DFT results

LaCu₄Au₈ (I4/mmm, tetragonal) by r2SCAN => La 5d partial density of states at the Fermi level per eV per La atom 0.53, La 4f partial density of states at the Fermi level per eV per La atom 0.079, Cu 3d partial density of states at the Fermi level per eV per Cu atom 0.11, Au 5d partial density of states at the Fermi level per eV per Au atom 0.070
La₂Rh₃GeSi₄ (P4̄m2, tetragonal) by r2SCAN => La 5d partial density of states at the Fermi level per eV per La atom 0.61, La 4f partial density of states at the Fermi level per eV per La atom 0.068, Rh 4d partial density of states at the Fermi level per eV per Rh atom 0.36, Ge 4s partial density of states at the Fermi level per eV per Ge atom 0.093, Ge 4p partial density of states at the Fermi level per eV per Ge atom 0.19, Si 3p partial density of states at the Fermi level per eV per Si atom 0.32
Y₄FeIn (C2/c, monoclinic) by r2SCAN => Y 4d partial density of states at the Fermi level per eV per Y atom 0.71, Fe 3d partial density of states at the Fermi level per eV per Fe atom 0.61, In 5s partial density of states at the Fermi level per eV per In atom 0.017, In 5p partial density of states at the Fermi level per eV per In atom 0.42
Ti₅Ga (P6̄2m, hexagonal) by r2SCAN => Ti 3d partial density of states at the Fermi level per eV per Ti atom 0.86, Ga 4s partial density of states at the Fermi level per eV per Ga atom 0.013, Ga 4p partial density of states at the Fermi level per eV per Ga atom 0.16
Dy₂Rh₃Si₅ (C2/c, monoclinic) by r2SCAN => Dy 5d partial density of states at the Fermi level per eV per Dy atom 0.44, Rh 4d partial density of states at the Fermi level per eV per Rh atom 0.48, Si 3p partial density of states at the Fermi level per eV per Si atom 0.21
YZrNbN₃ (P2₁/m, monoclinic) by r2SCAN => Y 4d partial density of states at the Fermi level per eV per Y atom 0.14, Zr 4d partial density of states at the Fermi level per eV per Zr atom 0.34, Nb 4d partial density of states at the Fermi level per eV per Nb atom 0.84, N 2p partial density of states at the Fermi level per eV per N atom 0.13
Au₂Zn₂In (I4/mmm, tetragonal) by r2SCAN => Au 5d partial density of states at the Fermi level per eV per Au atom 0.073, Zn 3d partial density of states at the Fermi level per eV per Zn atom 0.006, In 5s partial density of states at the Fermi level per eV per In atom 0.19, In 5p partial density of states at the Fermi level per eV per In atom 0.47
La₆GeSe₅ (C2/m, monoclinic) by r²SCAN+rVV10 => La 5d partial density of states at the Fermi level per eV per La atom 0.64, La 4f partial density of states at the Fermi level per eV per La atom 0.14, Ge 4s partial density of states at the Fermi level per eV per Ge atom 0.001, Ge 4p partial density of states at the Fermi level per eV per Ge atom 0.13, Se 4p partial density of states at the Fermi level per eV per Se atom 0.055